Relaxed structures from a DFT study of the aqueous equilibrium [La(C2H7O7P2)(H2O)7]²⁺ ⇌ [La(C2H6O7P2)(H2O)6]⁺ + H2O + H⁺; ligand, in any protonation state: 1-hydroxyethane-1,1-diphosphonate

They can include metastable forms and fragments. Learned potentials proposed many of the starting structures.

A dissolved species (2 C, 21 H, 1 La, 14 O and 2 P atoms, charge +2, singlet), relaxed in B3LYP-D4 in a continuum of water:
40
pbc="F F F"
La -0.882 1.178 -0.713
O 0.603 0.703 1.322
P 1.587 -0.309 1.797
O 3.068 -0.105 1.307
O 1.791 -0.295 3.363
C 1.097 -2.005 1.254
C 2.033 -3.068 1.829
O -0.262 -2.232 1.638
P 1.146 -1.96 -0.605
O -0.102 -1.271 -1.083
O 2.466 -1.335 -0.981
O 1.18 -3.479 -1.097
H 1.705 -4.063 1.497
H 2.01 -3.034 2.929
H 3.068 -2.908 1.497
O -3.378 2.041 -1.1
O 1.484 1.121 -1.948
O 0.366 3.453 -0.168
O -0.928 2.755 -2.851
O -1.94 2.417 1.428
O -2.117 -0.225 -2.636
O -2.292 -0.47 0.836
H 1.092 3.358 0.47
H -1.287 2.85 1.999
H -0.34 2.48 -3.572
H 1.982 0.316 -1.679
H -1.523 -0.995 -2.666
H -1.626 -1.127 1.142
H -3.965 1.416 -1.553
H -0.297 -2.503 2.571
H 3.149 -0.457 0.375
H 2.057 1.87 -1.725
H 0.759 3.899 -0.934
H 0.32 -3.936 -1.082
H -2.324 1.711 1.973
H 0.991 -0.111 3.888
H -2.954 -0.985 0.35
H -3.839 2.279 -0.281
H -2.102 0.152 -3.53
H -1.798 2.875 -3.263

A dissolved species (2 C, 23 H, 1 La, 15 O and 2 P atoms, charge +2, singlet), relaxed in B3LYP-D4 in a continuum of water:
43
pbc="F F F"
La -0.521 -0.925 1.45
O 0.135 1.256 0.312
P -0.076 2.047 -0.928
O -1.457 1.767 -1.646
O -0.084 3.578 -0.537
C 1.203 1.809 -2.237
C 2.604 1.857 -1.636
O 1.075 2.904 -3.151
P 0.853 0.215 -3.134
O -0.576 0.33 -3.604
O 1.227 -0.958 -2.27
O 1.773 0.277 -4.442
H 2.778 2.834 -1.16
H 2.736 1.068 -0.886
H 3.349 1.719 -2.433
O -2.738 -2.412 1.821
O -1.587 0.978 2.994
O -0.85 -2.065 -0.894
O -0.784 -1.799 3.966
O 0.257 -3.448 1.718
O 1.385 0.032 3.039
O -2.744 0.011 0.233
O 1.872 -1.174 0.351
H -1.327 1.183 -2.477
H -0.21 4.203 -1.275
H 0.284 2.802 -3.706
H 2.705 0.037 -4.297
H -2.589 -3.369 1.862
H -3.377 -2.285 1.102
H -2.443 0.757 3.394
H -1.74 1.811 2.52
H -0.141 -1.72 -1.491
H -1.687 -1.823 -1.318
H -0.553 -1.147 4.647
H -1.696 -2.062 4.168
H 0.742 -3.653 2.532
H 0.788 -3.829 1.001
H 2.129 0.413 2.547
H 1.087 0.738 3.635
H -3.332 0.49 0.836
H -2.485 0.665 -0.445
H 1.754 -1.057 -0.624
H 2.26 -2.055 0.461

A dissolved species (2 C, 19 H, 1 La, 13 O and 2 P atoms, charge +2, singlet), relaxed in B3LYP-D4 in a continuum of water:
37
pbc="F F F"
La -0.119 -1.184 -0.945
O -1.454 -0.129 0.976
P -1.221 0.688 2.2
O -0.632 -0.088 3.435
O -2.536 1.276 2.84
C -0.039 2.045 1.845
C -0.587 2.981 0.765
O 0.166 2.718 3.085
P 1.537 1.201 1.328
O 1.857 0.172 2.384
O 2.661 2.335 1.412
O 1.371 0.7 -0.085
H -0.81 2.436 -0.161
H -1.505 3.469 1.124
H 0.159 3.759 0.542
O -0.235 -3.821 -0.985
O 2.293 -1.583 -1.944
O -0.433 -2.013 -3.443
O -2.701 -1.637 -1.334
O 1.069 -2.201 1.173
O -0.701 0.904 -2.424
H 0.353 -0.196 3.323
H -3.193 1.626 2.211
H 0.749 3.481 2.934
H 2.664 2.967 0.67
H -0.296 -4.288 -1.833
H 0.423 -4.311 -0.466
H 2.955 -0.921 -1.688
H 2.361 -1.654 -2.909
H -0.23 -1.382 -4.151
H 0.022 -2.832 -3.696
H -2.991 -1.73 -2.255
H -3.307 -0.992 -0.936
H 1.792 -2.82 0.986
H 1.472 -1.463 1.689
H -0.772 0.807 -3.387
H -0.14 1.683 -2.282

A dissolved species (2 C, 21 H, 1 La, 14 O and 2 P atoms, charge +2, singlet), relaxed in B3LYP-D4 in a continuum of water:
40
pbc="F F F"
La -0.894 1.144 -0.7
O 0.752 0.743 1.232
P 1.733 -0.287 1.673
O 3.183 -0.15 1.077
O 2.043 -0.227 3.221
C 1.16 -1.985 1.228
C 2.102 -3.055 1.781
O -0.175 -2.158 1.712
P 1.086 -2.015 -0.631
O -0.173 -1.309 -1.054
O 2.393 -1.445 -1.12
O 1.045 -3.553 -1.058
H 1.722 -4.05 1.512
H 2.156 -2.979 2.877
H 3.115 -2.943 1.372
O -3.396 1.978 -1.025
O 1.425 1.063 -2.028
O 0.399 3.418 -0.238
O -1.002 2.776 -2.805
O -1.893 2.366 1.489
O -2.097 -0.187 -2.696
O -2.257 -0.472 0.923
H -0.1 4.23 -0.418
H -1.215 2.748 2.067
H -0.275 2.651 -3.435
H 1.91 0.24 -1.795
H -1.526 -0.973 -2.74
H -1.571 -1.11 1.227
H -3.876 2.165 -0.203
H -0.154 -2.384 2.657
H 3.192 -0.543 0.157
H 2.02 1.791 -1.792
H 0.734 3.521 0.667
H 0.182 -3.989 -0.944
H -2.285 1.642 2.003
H 1.291 0.023 3.787
H -2.923 -1.01 0.468
H -3.97 1.38 -1.529
H -2.055 0.216 -3.577
H -1.81 2.73 -3.338

A dissolved species (2 C, 21 H, 1 La, 14 O and 2 P atoms, charge +2, singlet), relaxed in B3LYP-D4 in a continuum of water:
40
pbc="F F F"
La -1.175 1.372 0.485
O -0.719 -0.747 -0.78
P -0.173 -2.105 -0.439
O -0.261 -2.543 1.005
O -0.899 -3.235 -1.312
C 1.612 -2.236 -0.965
C 1.865 -1.552 -2.31
O 1.97 -3.62 -0.992
P 2.666 -1.509 0.356
O 2.585 -0.023 0.375
O 2.245 -2.232 1.686
O 4.138 -2.058 0.176
H 2.921 -1.665 -2.597
H 1.241 -2.025 -3.084
H 1.618 -0.484 -2.267
O 1.028 1.877 -0.859
O -1.241 3.985 0.059
O -3.798 1.196 0.509
O -1.606 -0.511 2.276
O -2.039 1.707 -2.003
O -1.884 2.638 2.707
O 0.904 1.302 2.08
H -1.168 -1.326 1.925
H -1.866 2.091 3.508
H 0.749 0.849 2.923
H -1.881 2.571 -2.414
H -4.268 1.455 1.317
H -2.001 4.475 0.411
H 0.924 1.768 -1.816
H 1.398 -4.078 -1.63
H 4.699 -1.551 -0.438
H -1.108 -2.971 -2.226
H -4.279 1.622 -0.218
H -1.368 3.429 2.93
H 1.603 0.783 1.619
H -1.14 4.293 -0.856
H 1.255 -2.429 1.672
H 1.67 1.183 -0.584
H -1.684 1.058 -2.632
H -2.536 -0.751 2.402

A dissolved species (2 C, 23 H, 1 La, 15 O and 2 P atoms, charge +2, singlet), relaxed in B3LYP-D4 in a continuum of water:
43
pbc="F F F"
La 0.969 -1.398 0.655
O 0.983 0.559 -0.975
P 0.408 1.944 -0.871
O 0.549 2.634 0.47
O 1.101 2.799 -2.033
C -1.409 1.846 -1.293
C -1.644 1.645 -2.791
O -1.973 0.774 -0.531
P -2.254 3.364 -0.691
O -3.816 3.101 -0.731
O -1.91 4.556 -1.493
O -1.915 3.435 0.853
H -2.718 1.51 -2.984
H -1.112 0.743 -3.131
H -1.282 2.503 -3.372
O 2.215 -1.889 -1.651
O -1.095 -2.924 1.433
O -0.966 -1.697 -1.217
O 1.996 0.738 1.873
O 3.547 -1.75 1.184
O 1.262 -2.009 3.217
O -0.997 -0.043 1.887
O 1.529 -3.988 0.504
H 0.9 3.751 -2.017
H -1.655 -0.092 -0.886
H -4.143 2.378 -0.165
H -0.941 3.217 0.979
H 1.936 -2.667 -2.158
H 2.001 -1.125 -2.211
H -1.676 -2.321 1.927
H -0.856 -3.618 2.068
H -1.567 -2.446 -1.076
H -0.688 -1.748 -2.145
H 1.516 1.521 1.513
H 1.852 0.757 2.831
H 4.074 -2.055 0.428
H 3.948 -0.906 1.448
H 0.576 -1.674 3.816
H 2.103 -1.742 3.621
H -0.629 0.669 2.432
H -1.442 0.411 1.134
H 2.363 -4.216 0.064
H 0.859 -4.549 0.084

A dissolved species (2 C, 19 H, 1 La, 13 O and 2 P atoms, charge +2, singlet), relaxed in B3LYP-D4 in a continuum of water:
37
pbc="F F F"
La 0.862 1.062 0.721
O 0.892 -1.112 -0.705
P -0.048 -2.23 -1.001
O -0.114 -3.372 0.081
O 0.349 -3.079 -2.273
C -1.778 -1.624 -1.197
C -1.878 -0.608 -2.336
O -2.644 -2.74 -1.387
P -2.24 -0.89 0.445
O -1.893 -1.914 1.499
O -3.81 -0.615 0.367
O -1.573 0.456 0.557
H -1.176 0.222 -2.19
H -1.649 -1.101 -3.294
H -2.901 -0.207 -2.385
O 3.284 0.06 0.962
O 2.54 3.127 0.643
O 0.505 -0.852 2.516
O -0.492 3.326 0.573
O 1.037 2.055 3.16
O 1.139 1.692 -1.813
H 3.42 -0.788 0.509
H -0.163 4.075 1.094
H -0.33 -1.326 2.297
H 1.858 2.296 -2.054
H 2.322 3.833 0.014
H 0.684 -2.566 -3.031
H 1.632 2.814 3.276
H -4.372 -1.407 0.432
H 1.193 -1.534 2.535
H -1.431 3.247 0.804
H -2.536 -3.08 -2.29
H 4.045 0.608 0.712
H 3.472 2.917 0.469
H -0.726 -3.095 0.818
H 1.246 0.917 -2.389
H 1.276 1.43 3.863

A dissolved species (2 C, 21 H, 1 La, 14 O and 2 P atoms, charge +2, singlet), relaxed in B3LYP-D4 in a continuum of water:
40
pbc="F F F"
La -0.841 1.143 -0.719
O 0.577 0.65 1.367
P 1.55 -0.363 1.863
O 3.06 -0.092 1.508
O 1.628 -0.434 3.439
C 1.161 -2.039 1.194
C 2.104 -3.1 1.764
O -0.206 -2.34 1.488
P 1.325 -1.89 -0.654
O 0.084 -1.225 -1.186
O 2.641 -1.198 -0.901
O 1.45 -3.379 -1.218
H 2.025 -3.124 2.862
H 3.147 -2.893 1.492
H 1.824 -4.086 1.367
O -3.251 2.201 -1.049
O 1.712 1.394 -1.481
O 0.031 3.653 -0.498
O -0.678 2.17 -3.17
O -1.763 2.424 1.5
O -2.275 -0.315 -2.419
O -2.215 -0.57 0.753
H -0.167 4.025 0.376
H -2.655 2.149 1.762
H -1.439 2.009 -3.749
H 2.171 0.53 -1.382
H -1.826 -1.175 -2.359
H -1.548 -1.235 1.042
H -3.387 3.089 -0.682
H -0.277 -2.676 2.397
H 3.228 -0.387 0.569
H 1.763 1.607 -2.425
H 0.995 3.708 -0.588
H 0.609 -3.867 -1.273
H -1.186 2.11 2.216
H 0.784 -0.296 3.905
H -2.862 -1.07 0.231
H -3.575 2.253 -1.963
H -3.196 -0.487 -2.166
H -0.522 3.126 -3.215

A dissolved species with 12 outer waters (2 C, 45 H, 1 La, 26 O and 2 P atoms, charge +2, singlet), relaxed in B3LYP-D4 in a continuum of water:
76
pbc="F F F"
La -0.249 0.941 -1.226
O 1.566 0.146 0.416
P 2.466 -1.021 0.697
O 3.885 -0.905 0.009
O 2.807 -1.174 2.202
C 1.742 -2.585 0.042
C 2.652 -3.779 0.345
O 0.44 -2.772 0.596
P 1.526 -2.314 -1.785
O 0.318 -1.431 -1.963
O 2.835 -1.783 -2.316
O 1.25 -3.75 -2.409
H 2.17 -4.7 -0.013
H 2.818 -3.867 1.428
H 3.626 -3.676 -0.152
O -2.837 1.805 -1.125
O 1.789 0.826 -2.908
O 1.299 3.175 -0.912
O -0.644 2.748 -3.186
O -0.693 2.206 1.159
O -1.864 -0.194 -3.09
O -1.469 -0.864 0.365
H 0.69 3.949 -1.003
H 0.175 2.499 1.508
H 0.026 2.731 -3.886
H 2.303 -0.001 -2.796
H -1.335 -0.731 -3.7
H -0.786 -1.579 0.395
H -2.88 2.634 -0.589
H 0.47 -3.057 1.56
H 3.795 -1.134 -0.958
H 2.438 1.566 -2.924
H 1.654 3.197 0.002
H 0.399 -4.149 -2.057
H -1.03 1.575 1.839
H 2.024 -0.996 2.88
H -2.224 -1.221 -0.169
H -3.41 1.166 -0.673
H -2.372 0.448 -3.631
H -1.513 2.611 -3.629
O -1.372 0.173 2.823
H -1.559 -0.319 1.981
H -2.17 0.101 3.367
O 0.944 -0.847 3.848
H 1.209 -0.36 4.669
H 0.119 -0.421 3.502
O 1.988 2.578 1.67
H 2.656 2.718 2.357
H 2.056 1.642 1.383
O -3.454 -1.588 -1.319
H -2.96 -1.177 -2.066
H -3.518 -2.529 -1.539
O -2.44 4.062 0.336
H -3.019 4.475 0.994
H -1.799 3.491 0.833
O -3.205 2.076 -3.817
H -3.976 2.471 -4.248
H -3.364 2.103 -2.845
O -2.536 -3.094 2.584
H -2.941 -3.885 2.196
H -2.454 -2.471 1.843
O -0.922 -4.572 -1.081
H -1.742 -4.165 -1.402
H -0.632 -4.003 -0.334
O -0.624 5.03 -1.552
H -1.323 4.831 -0.891
H -0.753 4.353 -2.25
O 0.177 -3.441 3.133
H -0.804 -3.375 3.06
H 0.452 -2.611 3.577
O 3.361 3.069 -2.675
H 2.647 3.284 -2.025
H 3.258 3.712 -3.393
O 1.786 0.441 6.086
H 1.227 0.302 6.867
H 1.83 1.406 5.986

A dissolved species with 12 outer waters (2 C, 45 H, 1 La, 26 O and 2 P atoms, charge +2, singlet), relaxed in B3LYP-D4 in a continuum of water:
76
pbc="F F F"
La 0.027 0.976 -0.568
O 1.519 0.292 1.468
P 2.375 -0.842 1.947
O 3.895 -0.715 1.544
O 2.443 -0.938 3.501
C 1.801 -2.446 1.235
C 2.646 -3.614 1.751
O 0.419 -2.618 1.555
P 1.943 -2.253 -0.611
O 0.725 -1.483 -1.058
O 3.278 -1.58 -0.867
O 1.982 -3.695 -1.237
H 2.236 -4.554 1.355
H 2.621 -3.652 2.849
H 3.691 -3.523 1.427
O -2.588 1.567 -0.823
O 2.354 0.797 -1.971
O 1.839 2.955 -0.296
O -0.323 2.801 -2.468
O -0.642 2.583 1.494
O -1.193 -0.495 -2.498
O -1.369 -0.609 1.025
H 1.454 3.817 -0.577
H 0.179 2.919 1.909
H 0.301 2.558 -3.199
H 2.83 0 -1.635
H -0.499 -1.178 -2.428
H -0.74 -1.346 1.224
H -2.764 2.438 -0.382
H 0.295 -2.884 2.513
H 3.969 -0.954 0.572
H 2.778 1.571 -1.561
H 2.079 3.067 0.647
H 1.096 -4.131 -1.513
H -1.068 2.041 2.2
H 1.576 -0.728 4.008
H -2.09 -1.004 0.48
H -3.167 0.917 -0.395
H -1.214 -0.188 -3.437
H -1.217 2.758 -2.878
O -3.017 -1.698 -0.848
H -3.962 -1.574 -1.022
H -2.529 -1.258 -1.584
O 1.952 2.834 2.452
H 1.934 1.86 2.331
H 2.517 3.015 3.217
O -2.701 3.982 0.404
H -1.879 3.68 0.859
H -2.415 4.669 -0.218
O -1.269 0.639 -4.968
H -1.938 1.283 -4.641
H -1.673 0.188 -5.725
O -1.609 0.754 3.295
H -1.682 0.161 2.5
H -2.496 0.805 3.682
O 1.289 1.726 -4.396
H 1.719 1.201 -3.689
H 0.519 1.201 -4.698
O 0.252 -0.533 4.769
H 0.332 -0.139 5.651
H -0.44 -0.009 4.28
O -0.043 -3.207 4.105
H -0.946 -3.538 4.229
H -0.041 -2.303 4.493
O -0.199 -4.86 -1.917
H -0.829 -4.556 -1.204
H -0.551 -4.501 -2.747
O -2.859 2.3 -3.454
H -3.527 2.986 -3.597
H -2.996 1.96 -2.539
O 0.489 5.139 -1.333
H -0.178 5.463 -0.709
H 0.053 4.393 -1.813
O -1.653 -3.954 0.131
H -2.191 -3.207 -0.209
H -0.911 -3.529 0.611

A dissolved species with 12 outer waters (2 C, 47 H, 1 La, 27 O and 2 P atoms, charge +2, singlet), relaxed in B3LYP-D4 in a continuum of water:
79
pbc="F F F"
La 0.966 -1.533 0.048
O 1.18 0.49 -1.521
P 0.811 1.949 -1.458
O 0.951 2.602 -0.091
O 1.677 2.698 -2.545
C -0.983 2.075 -1.98
C -1.147 1.883 -3.489
O -1.691 1.062 -1.254
P -1.721 3.681 -1.449
O -3.282 3.567 -1.496
O -1.258 4.82 -2.283
O -1.358 3.8 0.091
H -2.215 1.874 -3.751
H -0.706 0.92 -3.788
H -0.648 2.684 -4.049
O 2.036 -1.916 -2.407
O -1.084 -2.849 1.292
O -1.091 -1.503 -1.679
O 2.38 0.452 1.126
O 3.419 -2.531 0.238
O 1.537 -2.074 2.628
O -0.839 0.01 1.131
O 1.014 -4.167 -0.467
H 1.617 3.714 -2.553
H -1.44 0.153 -1.576
H -3.715 2.837 -0.944
H -0.438 3.418 0.25
H 1.371 -2.359 -2.981
H 1.961 -0.97 -2.625
H -1.397 -2.224 1.965
H -0.652 -3.592 1.777
H -1.836 -2.079 -1.391
H -0.793 -1.888 -2.536
H 1.955 1.275 0.804
H 2.468 0.568 2.107
H 3.651 -2.917 1.096
H 4.042 -1.772 0.111
H 1.011 -1.552 3.284
H 2.462 -1.863 2.826
H -0.787 0.588 1.928
H -1.21 0.569 0.417
H 1.847 -4.402 -0.903
H 0.296 -4.525 -1.048
O 0.698 -4.716 2.27
H 0.909 -4.739 1.312
H 1.136 -3.89 2.569
O -0.104 -3.02 -3.749
H -0.459 -3.841 -3.332
H -0.339 -3.056 -4.688
O 4.707 -0.169 -0.16
H 3.939 0.21 0.335
H 5.49 0.061 0.362
O -2.797 -3.414 -0.708
H -2.332 -3.295 0.157
H -3.747 -3.44 -0.521
O -4.172 1.539 -0.104
H -4.985 1.099 -0.398
H -3.426 1.018 -0.469
O 2.523 1.051 3.769
H 1.794 0.521 4.155
H 2.117 1.918 3.558
O -0.946 1.668 3.304
H -1.787 2.084 2.993
H -0.239 2.333 3.14
O 1.207 3.288 2.664
H 1.252 4.242 2.828
H 1.23 3.179 1.692
O -1.036 -4.966 -2.077
H -1.811 -4.551 -1.626
H -1.257 -5.9 -2.209
O -3.119 2.906 2.157
H -2.55 3.378 1.518
H -3.628 2.306 1.575
O 0.247 -0.494 4.422
H -0.074 -0.768 5.293
H -0.345 0.233 4.115
O 1.381 5.27 -2.64
H 1.754 5.736 -1.875
H 0.404 5.243 -2.483

A dissolved species with 12 outer waters (2 C, 47 H, 1 La, 27 O and 2 P atoms, charge +2, singlet), relaxed in B3LYP-D4 in a continuum of water:
79
pbc="F F F"
La 0.926 -0.812 0.605
O 0.971 1.124 -0.94
P 0.566 2.567 -1.026
O 0.928 3.416 0.182
O 1.231 3.134 -2.35
C -1.293 2.625 -1.272
C -1.674 2.482 -2.749
O -1.869 1.572 -0.498
P -2.007 4.182 -0.581
O -3.52 3.943 -0.285
O -1.804 5.329 -1.506
O -1.325 4.366 0.841
H -2.769 2.456 -2.848
H -1.266 1.541 -3.145
H -1.283 3.312 -3.348
O 2.21 -1.349 -1.745
O -1.135 -2.406 1.543
O -1.036 -0.924 -1.217
O 1.657 1.394 1.982
O 3.541 -0.827 1.081
O 1.335 -1.289 3.211
O -1.206 0.289 1.793
O 1.645 -3.392 0.466
H 1.011 4.104 -2.585
H -1.595 0.69 -0.864
H -3.768 3.315 0.497
H -0.345 4.082 0.771
H 1.786 -2.067 -2.275
H 2.228 -0.576 -2.348
H -1.578 -1.611 1.895
H -1.039 -3.041 2.3
H -1.64 -1.694 -1.143
H -0.766 -0.882 -2.174
H 1.475 2.177 1.416
H 1.076 1.52 2.761
H 3.977 -1.581 0.625
H 3.757 -0.917 2.021
H 0.547 -1.145 3.756
H 1.565 -2.241 3.329
H -0.953 0.772 2.614
H -1.492 0.967 1.141
H 2.529 -3.441 0.043
H 1.036 -3.934 -0.094
O -0.826 -4.251 3.506
H -1.08 -3.946 4.391
H 0.16 -4.267 3.51
O -2.336 -3.308 -0.652
H -3.266 -3.573 -0.596
H -2.05 -3.056 0.266
O 0.514 5.552 -2.91
H 1.076 6.228 -2.502
H -0.336 5.569 -2.4
O -0.094 -4.72 -1.183
H -0.184 -5.684 -1.166
H -1 -4.349 -1.03
O -0.303 -0.903 -3.825
H 0.468 -0.295 -3.867
H 0.1 -1.797 -3.79
O 0.989 -3.308 -3.238
H 0.59 -3.923 -2.574
H 1.534 -3.855 -3.823
O -4.163 2.462 1.702
H -3.892 1.544 1.539
H -3.558 2.786 2.414
O 4.143 -2.87 -0.638
H 4.899 -3.255 -1.106
H 3.664 -2.294 -1.28
O -0.329 1.739 3.95
H -0.993 2.468 3.875
H -0.404 1.391 4.851
O -2.251 3.582 3.333
H -2.504 4.311 3.921
H -1.904 4.002 2.515
O 1.993 0.715 -3.722
H 2.541 0.828 -4.513
H 1.809 1.617 -3.39
O 1.856 -3.979 3.096
H 1.859 -3.906 2.108
H 2.643 -4.485 3.346
